{"formula": "the gas-phase reaction SnH3Ph → SnH3 + Ph", "xc": "r²SCAN-D4//PBE0-D3(BJ)", "remark": "not checked against measurements", "bond dissociation enthalpy at 298 K [kJ/mol]": 292.9}
{"formula": "WCl3⁺ + S dissociation pathway of isolated WSCl3⁺", "xc": "ωB97M-V//ωB97X-D3(BJ)", "remark": "not checked against measurements; a ground state's spin is unsure", "dissociation energy at 0 K [eV]": 5.25}
{"formula": "gaseous BrNO⁻", "case": "doublet, in loosely held pieces, anion of: nitrosyl bromide", "xc": "ωB97X-D3(BJ)", "N-O distance [Å]": 1.149, "N-Br distance [Å]": 3.071, "Br-N-O angle [degrees]": 106}
{"formula": "atomic S adsorbed on α-quartz SiO2(0001) with 9.7 geminal silanols per nm²", "case": "coverage 0.70 per nm²", "xc": "r²SCAN+rVV10", "remark": "at best metastable, as a reacted form is lower in r2SCAN+rVV10", "net Bader charge on the adsorbate [e]": -0.12, "vacuum level shift on adsorption [eV]": 0.37, "magnitude of the adsorbate's Hirshfeld spin moment [μB]": 0.00}
{"formula": "initially bare (10-10) surface of wurtzite ZnO after O→S exchange of 0.7 per nm²", "case": "1.34 nm² supercell", "xc": "HSE06//r²SCAN+rVV10", "highest occupied level of the slab (relative to vacuum) [eV]": -6.63, "lowest unoccupied level of the slab (relative to vacuum) [eV]": -4.28}
{"formula": "CaTiO3 (perovskite, 8 f.u. cell, 2 La in place of Ca, 2 Ga in place of Ti)", "case": "one quasi-random supercell, stress: none, space group: Pm, pseudocubic axes: a ≤ b ≤ c", "xc": "PBEsol on r²SCAN+rVV10 geometries", "remark": "not checked against measurements", "mean Born effective charge of O along a [e]": -2.93, "mean Born effective charge of O along b [e]": -2.93, "mean Born effective charge of O along c [e]": -2.88}
{"formula": "amorphous InGaZnO4 with a low mass density of 4.75 g cm⁻³", "case": "O atom (bonded to 2 Ga and 1 Zn; 2.82 Å from the defect) at interstitial H (charge +1; as a hydroxyl; nearest metals Ga at 2.4 Å, Zn at 2.5 Å, Zn at 2.7 Å, Zn at 2.7 Å and Zn at 3.2 Å)", "xc": "r²SCAN", "remark": "not checked against measurements; a learned potential made the glass; without the cell's charged background, about 0.2 eV higher per unit of positive charge; with the core hole its sign may differ", "initial-state O 1s binding-energy shift (relative to its element's mean in the defect-free film) [eV]": -0.15, "initial-state O 1s binding-energy shift (relative to the same atom without the defect) [eV]": 0.43}
{"formula": "the gas-phase dissociative electron attachment e⁻ + AlMe(SiH3) → AlMe + SiH3⁻", "xc": "PBE0-D3(BJ)//ωB97X-D3(BJ)", "remark": "not checked against measurements", "thermochemical threshold energy at 0 K [eV]": 0.28}
{"formula": "ZrO2, polar orthorhombic phase (Pca21)", "case": "(101) layer biaxially strained by +3%", "xc": "r²SCAN+rVV10", "mean Born effective charge of Zr [e]": 5.38, "mean Born effective charge of O [e]": -2.69}
{"formula": "the reaction Cu(P(CH3)3)(Cp)* + O* → Cu(cyclo[CCHCHCHCH])(P(CH3)3)* + OH* on Cu(111)", "xc": "RPBE//rev-vdW-DF2", "remark": "this method puts whole depositions too far uphill", "reaction energy (each species adsorbed separately) [eV]": -0.56}
{"formula": "Si", "sg": "No. 227", "case": "(111) coherent twin boundary, ε_zz = +3% (z ∥ plane normal), enthalpy at the corresponding fixed σ_zz", "xc": "r²SCAN", "expansion normal to the fault [Å]": 0.011}
{"formula": "bare Pt(111)", "case": "MoO2Cl2 adsorbed on a full inhibitor layer of aniline (bound by aniline → aniline*; 1.8 per nm²), 1.67 nm² cell", "xc": "r²SCAN+rVV10", "shortest distance from the molecule's O to the surface's Pt [Å]": 2.31, "shortest distance from the molecule's Cl to the surface's Pt [Å]": 2.41, "shortest distance from the molecule's Mo to the surface's Pt [Å]": 2.52, "height of the precursor's Mo above the undisturbed layer's top heavy atom [Å]": -0.4, "net Bader charge of the adsorbed molecule [e]": -0.66}
{"formula": "Al(111) at a terrace loading of 0.9 Cl/nm²", "case": "etch step *AlCl + *Cl → AlCl2(g) (the Al is an adatom, and takes Cl from the terrace), 1.10 nm² supercell", "xc": "rev-vdW-DF2//r²SCAN+rVV10", "remark": "not checked against measurements; the open-shell product is less sure", "reaction energy (to the separated products) [eV]": 1.88, "desorption energy of the gaseous product [eV]": 2.17}
{"formula": "hcp Ru", "case": "migration of the oxygen interstitial, path: the lowest for long-range travel along one line", "xc": "GGA-PBEsol", "remark": "a rival form or path lies close; this method missed its lab check", "migration barrier at a hydrostatic volume change of -1.5% [eV]": 1.067, "migration barrier at a hydrostatic volume change of +1.5% [eV]": 1.055, "migration barrier at -2% biaxial strain in the (001) plane [eV]": 1.751, "migration barrier at +2% biaxial strain in the (001) plane [eV]": 0.528, "migration barrier at -1% strain under uniaxial stress along [100] [eV]": 1.175, "migration barrier at +1% strain under uniaxial stress along [100] [eV]": 0.948}
{"formula": "reaction Ir(C2H4)2(Cp)* → Ir(C2H4)(Cp)* + C2H4* on Ir(211)", "xc": "rev-vdW-DF2", "remark": "this method missed its lab check; it probably has a faster way to split", "activation barrier from the adsorbed reactant [eV]": 0.46, "energy of the transition state relative to the gas-phase reactant [eV]": -3.22}
{"formula": "oxygen interstitial close to the amorphous SiO2/amorphous InGaZnO4 interface", "case": "a-InGaZnO4 side, 3.0 Å from interface 2, nearest neighbors 1 In and 1 O (q = +1), 3 In (q = -2)", "xc": "r²SCAN", "remark": "one site in one model; the glass itself may hold the carrier; includes a wider rearrangement of the stack; the same calculation in HSE06 missed its lab check", "transition level above valence band of amorphous InGaZnO4 (+1/0) [eV]": 0.48}